A substitutional Rh impurity at the Li site (Rh_Li) in LiNbO3-type lithium metatantalate (μi = μi(pure element) for every species) was studied in hybrid DFT (HSE06) (remark: a hybrid suits this metal reservoir poorly; not checked against measurements), where its energy of formation for net charge 0 with the electron chemical potential at the VBM equals 4.78 eV and its energy of formation for net charge -2 with the electron chemical potential at the VBM equals 14.04 eV.
Within DFT (r2SCAN), an O atom (bonded to 4 In; 3.15 Å from the defect) at interstitial H (charge -1; as a hydroxyl; nearest metals In at 2.4 Å, In at 2.6 Å, In at 2.6 Å, In at 2.9 Å and In at 2.9 Å) in amorphous In2O3 (remark: not checked against measurements; a learned potential made the glass; it may ionize in a larger cell; metals trap two of the electrons, and in HSE06 such forms are almost never as stable as charge +1; includes a lasting rearrangement of the glass; without the cell's charged background, about 0.2 eV higher per unit of positive charge; with the core hole its sign may differ) is found to have an initial-state ΔBE(O 1s) vs. the O mean in the defect-free film of 0.72 eV and a defect-induced initial-state shift in the O 1s binding energy of the same atom of -0.08 eV.
Within r2SCAN+rVV10, the Pt(111)/w-Al0.67Sc0.33N(0001)/Pt(111) capacitor in short circuit (8 cation planes thick, ordered alloy with zigzag chains of the rarer cation, fcc Pt strained to fit the film, abrupt single-domain model, with Mo in place of the metal of the electrode's first plane at its top interface) (remark: not checked against measurements; an electrode reconstructed; such voltages were far off in lab checks, mostly with the wrong sign) is found to have a (φn^top − φn^bottom)/e at zero displacement field of -0.86 V.
Within DFT (r2SCAN), interstitial Co in amorphous Zr2Al2O7 (defect charge +2, EF at mid-gap, mean over cells (lowest-energy site in each)) (remark: not checked against measurements; a learned potential made the glass) is found to have an E_sol (ref. bulk Co) of 0.71 eV and a solution energy relative to an isolated Co atom of -3.91 eV.
Fe at an interstitial site (Fe_i) in boron nitride (space group F-43m) (in the q = +2 charge state) was studied in HSE06 (partly with r2SCAN force constants) + T-matrix (remark: not checked against measurements; the defect's scattering is probably a little low; a charged defect's resonance can depend on the cell's size; from a small supercell, whose images affect the defect strongly; rough, as a distortion around the defect is nearly unstable), where its lowest resonant phonon-scattering frequency, sharp or broad, from the scattering phase shifts equals 3.4 THz.
An N atom (in a molecule with no bond to the surface; bonded to 2 C and Zr; accepting an H bond from N; one of 4 alike) of intact adsorbed Zr(NMe2)4 on NH2- and NH-covered beta-phase Si3N4(0001) (6.0 and 6.0 per nm², respectively) (adsorbed at a surface density of 0.67 × 10¹⁴ per cm²) was studied in HSE06 ΔSCF on r2SCAN+rVV10 geometries (remark: its lab check passed, but had no case like this), where its N 1s core ionization energy (relative to the vacuum level of the surface with no adsorbate, calibrated using one experimental peak) equals 402.20 eV and its N 1s chemical shift referenced to the substrate's own N 1s line equals 1.76 eV.
Within PBEsol on HSE06 geometries, O on N's site next to O on N's site in wurtzite AlN (space group P63mc) (charge +1, spin 1/2, about Cs symmetry, nucleus: N with 4 Al at 1.88 to 1.89 Å, 1.88 Å from the atom with the most spin) (remark: this charge is never the stable one) is found to have a ¹⁴N Fermi contact hyperfine constant of 28.1 MHz, a nitrogen-14 anisotropic hyperfine parameter (A∥ − a)/2 of 1.68 MHz, a ¹⁴N nuclear quadrupole coupling constant of -0.40 MHz and a local spin population from Voronoi analysis of 0.047 electrons.
the reaction CoCp(CO)2* → Co(CO)2* + (Cp)* on Co/Si-terminated CoSi(100) precovered with 1.9 (Cp) per nm² (1.56 nm² of surface per periodic cell) was studied in optB88-vdW//rev-vdW-DF2 (remark: the same calculation in rev-vdW-DF2 missed its lab check on clean surfaces' barriers; the barrier may be far too high, as the path may not begin at the reactant's lowest pose), where its Ea,app (from the gas-phase reactant) equals -1.35 eV.
Within DFT (r2SCAN), an isolated [110] nanowire with a diameter of 0.96 nm, made of zirconium trialuminide (space group I4/mmm) (D0₂₃ structure, 24 atoms per repeat unit, composition Al18Zr6, 300 K, current along the wire axis) (remark: not checked against measurements; magnetic here, unlike the bulk, perhaps spuriously; functionals differ widely on its moments; another spin state competes) is found to have a G_ball (ΔEF = -0.2 eV) of 2.80 G₀, a G_ball (ΔEF = -0.1 eV) of 1.81 G₀, a G_ball (ΔEF = +0.1 eV) of 2.71 G₀ and a G_ball (ΔEF = +0.2 eV) of 2.34 G₀.
Within hybrid DFT (HSE06), an N atom (bonded to 1 Si at 1.87 Å, 1 Al at 1.90 Å and 2 Ga at 1.96 to 1.98 Å; 0.0 Å from the defect's centre; 0.7 Å into the Al0.25Ga0.75N from the interface at the N face (000-1) of Al0.25Ga0.75N) at an N dangling bond (backed by two Ga and one Al) (charge -1; 0.7 Å into the Al0.25Ga0.75N from the interface at the N face (000-1) of Al0.25Ga0.75N) in a stack of Si3N4 on the polar planes of Al0.25Ga0.75N (remark: one small model of the interface; the defect has rebonded away from its first site) is found to have a N IAO charge (ground state) of -0.94 e.
An Al–Mg defect pair (Al_Si–Mg_Si) in 4H-carborundum (4H polytype, charge 0, spin 3/2, on the hexagonal site of Si and the quasi-cubic site of Si, about Cs symmetry, nucleus: Si with 4 C at 1.86 to 1.89 Å, 3.69 Å from the atom with the most spin, mean of 2 alike) was studied in PBEsol on HSE06 geometries, where its local spin population from Voronoi analysis equals 0.009 electrons.
the reaction H2* + Cl* → HCl* + H* on Al-terminated Ni2Al3(10-11) was studied in rev-vdW-DF2, where its transition-state H–H bond length for the bond being broken equals 1.30 Å, its transition-state H–Cl distance for the bond being formed equals 1.41 Å, its abs(ν_imag) at the TS, rigid slab equals 59 cm^-1, its net Bader charge of the adsorbate at the transition state equals -0.81 e and its zero-point energy correction to the forward activation energy equals 0.03 eV.
Within ωB97M-V/SMD//B3LYP-D4, F⁻-induced Si-Ge bond rupture with NH4⁺ present in the SiH3-GeH3 cluster model of SiGe in aqueous media (with 3 extra water molecules treated explicitly, 1 mol L⁻¹ preassembled etchant, via an associative pathway) (remark: this method missed its lab check) is found to have a complexation free energy at 25 °C (reactant complex minus separated reactants) of 32.0 kJ mol⁻¹, a ΔG‡(TS1) vs. separated reactants (Si–F formation, 25 °C) of 67.2 kJ mol⁻¹, a free energy of intermediate 1 (adduct) at 25 °C with respect to the separated reactants of 47.0 kJ mol⁻¹, a free energy of intermediate 2, with the bond cleaved and a new group on the centre, relative to the isolated reactants at 25 °C of 62.1 kJ mol⁻¹, a G_rel of intermediate 3 (bond cleaved, new substituent on the central atom, 25 °C, zero at isolated reactants) of 61.3 kJ mol⁻¹ and a G(TS4) − G(separated reactants) for H transfer at 25 °C of 73.7 kJ mol⁻¹.
tin-doped ZrO2, monoclinic P21/c polymorph, 6.25% cation-site doping (εxx = εyy = +2% referred to the polar phase's (111) plane, this phase's own lowest-energy orientation, one SQS realization, Zr30Sn2O64) was studied in HSE06 on r2SCAN+rVV10 geometries (remark: not checked against measurements), where its energy above the polar Pca2_1 film equals -4.2 meV per formula unit.
Within B2GP-PLYP-D3(BJ)//ωB97X-D3(BJ), the gas-phase ion-pair formation e⁻ + PtCpMe3 → PtMe3⁺ + Cp⁻ + e⁻ (remark: not checked against measurements) is found to have a thermochemical threshold at 0 K of 8.05 eV.
Within rev-vdW-DF2, the reaction Mo((CH3)3CN)2* → Mo((CH3)3CN)* + (CH3)3CN* on Mo/Si-terminated tetragonal MoSi2(110) (remark: this method missed its lab check) is found to have a barrier height from the adsorbed reactant to the transition state of 1.35 eV.